Simulation summary

binary-encounter-Bethe (BEB) theory on G0W0 levels//ωB97X-D3(BJ) run on gaseous YCl2(OSiMe3), name: dichloro(trimethylsiloxo)yttrium (remark: not checked against measurements) finished: k_ion (Maxwellian electrons, kBT = 2 eV) = 5.1e-16 m³/s, k_ion (Maxwellian electrons, kBT = 3 eV) = 4.8e-15 m³/s, k_ion (Maxwellian electrons, kBT = 5 eV) = 3.4e-14 m³/s, k_ion (Maxwellian electrons, kBT = 10 eV) = 1.8e-13 m³/s
HSE06 on r2SCAN geometries run on a-InGaO (In:Ga = 1:2), O atom (bonded to 2 In and 2 Ga; to 2 In and 1 Ga without the defect; 2.57 Å from the defect) at an O vacancy (charge 0; the missing O was bonded to 1 In and 3 Ga; nearest metals Ga at 1.6 Å, Ga at 1.7 Å, Ga at 2.3 Å, In at 2.7 Å and Ga at 3.2 Å) (remark: such values missed their lab check; a learned potential made the glass) finished: ¹⁷O quadrupole coupling C_Q (eQV_zz/h) = -3.03 MHz
rev-vdW-DF2 run on pristine Ta(110), band of the bend of CH bonded to two C and two Ta (mixed with the C-C stretch of CH bonded to two C and two Ta; the 3rd highest in wavenumber of 9 such; one mode per cell) at the reacting site after the step RuCp2 → Ru(C5H5)* + C5H5*, simulation cell of 1.2 nm² (remark: not checked against measurements; the product may have lower forms) finished: out-of-plane IR intensity per cell = 0.2 km/mol
hybrid DFT (HSE06) run on bixbyite yttrium(III) oxide, Fe_Y defect, charge -2, spin 3/2, on the Y site with 6 O at a mean 2.28 Å, about C1 symmetry, nucleus: O with 3 Y at 2.17 to 2.23 Å, 2.84 Å from the atom with the most spin finished: ¹⁷O isotropic hyperfine coupling constant = -2.14 MHz, anisotropic ¹⁷O hyperfine coupling constant b (A∥ = a + 2b) = -1.26 MHz, nuclear quadrupole coupling constant of ¹⁷O = -0.82 MHz, asymmetry parameter of the electric-field-gradient (EFG) tensor = 0.59, Voronoi spin population of the atom = 0.014 electrons, Ns↑ − Ns↓ in the atom's PAW sphere = 0.001 electrons
DFT (r2SCAN) run on MoSi2(103) surface Mo vacancy (C11b, Mo/Si-terminated), unreconstructed (remark: not checked against measurements; may include the magnetism of the slab's underside; uses lower magnetic states in which it wasn't relaxed; this ideal face wouldn't be stable in equilibrium; may not be converged with the cell's size) finished: E_f,eff (300 °C, stoichiometric bulk reference) = -0.33 eV
LAK on r2SCAN geometries run on a-GaZnO (Ga:Zn = 5:1), Ga atom (with a share of the trapped electrons; neighbours O at 1.86, 1.87 and 1.91 Å; nearest metal Ga at 2.40 Å; 2.39 Å from the defect) at interstitial H (charge -1; as a hydroxyl; nearest metals Ga at 2.3 Å, Ga at 2.4 Å, Ga at 2.4 Å, Zn at 2.7 Å and Ga at 3.1 Å) (remark: such values missed their lab check; a learned potential made the glass; metals trap two of the electrons; includes a lasting rearrangement of the glass) finished: ⁷¹Ga quadrupolar coupling constant C_Q = -25.1 MHz, EFG tensor asymmetry = 0.43
r2SCAN+rVV10 run on one Bi adatom on Si(111):Cl (one Cl on each surface Si) (remark: this method missed its lab check on barriers; a barrier under about 0.01 eV isn't resolved; the adatom is metastable, as it's lower once it enters or rearranges the surface) finished: hopping barrier along the easiest diffusion direction = 0.008 eV
rev-vdW-DF2 run on pristine Ru(0001), band of the skeletal bend at C bonded to O and Ru (mixed with the skeletal bend at Ru bonded to C and 9 Ru; 2 modes per cell) at the reacting site after the step Ni(CO)4 → Ni(CO)3* + CO*, simulation cell of 1.0 nm² (remark: such values missed their lab check in r2SCAN+rVV10; the product may have lower forms) finished: harmonic freq. (intensity-weighted avg.) = 409 cm⁻¹
DFT (PBEsol) run on copper (Cu) (Fm-3m, no. 225), ordered alloy with osmium at a site fraction x = 1/16 on the copper sublattice, Cu15Os (neutral, Im-3m), loaded in tension along [110] with the transverse and shear stresses relaxed finished: Cauchy stress at 1% tensile strain = 1.46 GPa, Cauchy stress at 2.5% tensile strain = 3.22 GPa, Cauchy stress at 5% tensile strain = 5.05 GPa, Cauchy stress at 6.2% tensile strain = 5.40 GPa, Cauchy stress at 7% tensile strain = 5.44 GPa, Cauchy stress at 7.5% tensile strain = 5.44 GPa
DD-PBE0 run on single Cl-for-O substitution in an amorphous oxide with cation composition In:Ga:Zn = 4:2:3, site-averaged value (remark: a learned potential made the glass; not checked against measurements; some of the neutral vacancies are shallow in r2SCAN, and may ionise in a larger cell) finished: Fermi level, counted upwards from the conduction band minimum, at which the ion takes two electrons and parts into a neutral O vacancy and a distant ion (charge +1) = 0.18 eV
optB86b-vdW run on SnSSe (Se-Sn-S from the bottom) on SnSe2 bilayer sliding from AbC AbC to AbC BcA stacking, stacking sequence read from the bottom up, capital letters denote anions, lattice-matched by strain (remark: not checked against measurements; sensitive to the choice of valence shells) finished: interlayer binding energy for AbC AbC stacking = 21.08 meV Å⁻², sliding barrier relative to AbC AbC stacking = 33.94 meV per unit cell, Eb per area for sliding from AbC AbC stacking order = 2.729 meV Å⁻², sliding barrier out of AbC BcA stacking = 6.31 meV per unit cell, peak interlayer shear stress (AbC AbC start) = 499 MPa
harmonic transition-state theory on r2SCAN+rVV10//rev-vdW-DF2 run on splitting of chemisorbed N(CH3)3 into adsorbed CH3N(CH2)CH3 and a hydrogen adatom on Al-terminated NiAl(100) (remark: the same calculation in rev-vdW-DF2 missed its lab check on barriers) finished: log10 of the forward rate constant in s⁻¹ at 200 °C = 2.5, log10 of the forward rate constant in s⁻¹ at 300 °C = 4.3, log10 of the forward rate constant in s⁻¹ at 400 °C = 5.5, log₁₀(k_−1/s⁻¹), reverse step, per site with θ = 1 for each reacting adsorbate, T = 300 °C = -3.7, log10 of the reactive sticking coefficient at 300 °C = -2.2
DFT (PBEsol) run on polar orthorhombic HfO2 (space group Pca2_1) with 6.25% of the cations replaced by Si and 6.25% by Sn, fully relaxed, single Hf28Si2Sn2O64 SQS (remark: not checked against measurements; the polar phase is strongly distorted) finished: mean optical dielectric constant = 4.99
DFT (r2SCAN) run on S_Si substitutional defect at the coincidence-site interface of tetragonal-phase WSi2(110) and Ta-terminated WC-structured TaN(0001), one solute per 0.71 nm² of interface, lattice-matched at 4:9 surface cells with a 0.2° twist, mismatch strain of 3.1% and 2.3% taken up by TaN (remark: not checked against measurements; an idealized interface, with no sites tried inside the TaN) finished: min E_seg vs. substitutional solute in bulk WSi2 (E_seg < 0: segregation favored) = -1.28 eV
DFT (r2SCAN) run on amorphous In-Ga-Zn oxide (In:Ga:Zn = 1:4:1), O atom (bonded to 1 In, 2 Ga and 1 Zn; 3.87 Å from the defect) at an O vacancy (charge +2; the missing O was bonded to 3 Ga; nearest metals Ga at 2.3 Å, Ga at 2.3 Å, Ga at 2.9 Å, Zn at 3.0 Å and Ga at 3.0 Å) (remark: such values missed their lab check; a learned potential made the glass; includes a lasting rearrangement of the glass) finished: ¹⁷O quadrupole coupling C_Q (eQV_zz/h) = -2.54 MHz, EFG tensor asymmetry = 0.55
DD-PBE0 on HSE06 geometries run on wurtzite zinc(II) oxide (P63mc, no. 186), Ir_Zn defect, charge +1, spin 1, about Cs symmetry, nucleus: Ir with 5 O at 2.01 to 2.14 Å, part of the defect and with the most spin finished: Voronoi spin population of the atom = 1.412 electrons
ωB97M-V/SMD//B3LYP-D4 run on In–N bond cleavage in In(NH2)2(NH3)-NHIn(NH2)2(NH3) (a cluster model of InN) by HF2⁻ in aqueous solution, 3 extra explicit H2O, [etchant] = 1 M, incoming ligand coordinates to the metal first (remark: this method missed its lab check; the metal has fewer neighbors than in many solids, so may react far more easily than its film; the metal may hold too few waters; ωB97M-V's barriers on metals are below measured ones; forms with a further bridge, which can be much lower, were left out) finished: activation free energy at 25 °C (largest rise from the reactants or any earlier minimum) = 52.3 kJ/mol, log₁₀(k_TST/s⁻¹) per bond (25 °C, [etchant] = 1 M) = 3.6
RPBE on r2SCAN geometries run on dinickel silicide (Ni2Si) (Pnma, no. 62), vacancy-mediated Ga diffusion, Ni-site species + V_Ni pair, cell setting b < a < c, chemical-potential range cut off by elemental precipitation or spontaneous vacancies, stability against other compounds not imposed (remark: the same calculation in r2SCAN missed its lab check; diffusion in real samples may be far faster) finished: Ea for diffusion, equilibrium cv, Ni-rich = 1.93 eV, Ea for diffusion, equilibrium cv, Si-rich = 1.16 eV
DFT (r2SCAN) run on amorphous In-Zn oxide (In:Zn = 2:1), In atom (bonded to 5 O; 2.74 Å from the defect) at interstitial H (charge -1; as a hydroxyl; nearest metals Zn at 2.3 Å, In at 2.5 Å, In at 2.7 Å, In at 2.8 Å and In at 2.9 Å) (remark: such values missed their lab check, which had only other elements; a learned potential made the glass; it may ionize in a larger cell; metals trap two of the electrons, and in HSE06 such forms are almost never as stable as charge +1) finished: C_Q(¹¹⁵In) = -201 MHz, EFG tensor asymmetry = 0.42
DFT (r2SCAN) run on hafnium zirconate (HfZrO4) (Pc, no. 7), F_O defect, 1Hf+2Zr-coordinated O site (mean 2.11 Å), net spin polarization 0 μB in the +1 charge state and 1 μB in the 0 charge state, +1 state taken in its metastable configuration finished: mass-weighted lattice relaxation ΔQ between the +1 and 0 charge states = 1.57 amu^½ Å, largest single-atom relaxation between charge states +1 and 0 = 0.15 Å
rev-vdW-DF2//r2SCAN+rVV10 run on MgO(111) (hydroxylated, initial bridging OH: 13.1 nm⁻², OH replaced by Br: 13.1 nm⁻²), reaction OH(surface) + HBr(g) → Br(surface) + H2O(g), cell area 0.92 nm² (remark: not checked against measurements; a rebuilt layer, which a real surface needn't reach) finished: cumulative average reaction energy up to this coverage, starting from zero = 0.33 eV, average reaction energy from 9.8 per nm² to this coverage = 0.33 eV
r2SCAN+rVV10 run on free-standing (111) slab of polar orthorhombic (Pca21) ZrO2 with 6 cation layers, polar axis c, with 1 × (OH⁻ added on the positive face and H⁺ added on the negative face), doped with 1 La for Zr and 1 interstitial H per 46 Å² cell, dopants in the outermost cation layer at the polarization's negative face (remark: not checked against measurements) finished: mean doping-induced bond-vector change in cation layer 1 from the positive polar face = 0.00 Å, mean doping-induced bond-vector change in cation layer 2 from the positive polar face = 0.00 Å, mean doping-induced bond-vector change in cation layer 3 from the positive polar face = 0.01 Å, mean doping-induced bond-vector change in cation layer 4 from the positive polar face = 0.02 Å, mean doping-induced bond-vector change in cation layer 5 from the positive polar face = 0.08 Å, mean doping-induced bond-vector change in cation layer 6 from the positive polar face = 0.36 Å
RPBE run on fluorine adatom on molybdenum (100) (remark: not checked against measurements) finished: adsorption energy relative to the free atom (negative = bound) = -5.142 eV
r2SCAN+rVV10 run on 4H-SiC(0001) surface with every top-layer Si capped by one H, after 6.1 H per nm² are exchanged for I, reaction H(surface) + 1/2 I2(g) → I(surface) + 1/2 H2(g), cell area 0.98 nm² (remark: this method missed its lab check on metals; on the hexagonally stacked one of this polytype's two terraces) finished: cumulative average reaction energy up to this coverage, starting from zero = -0.48 eV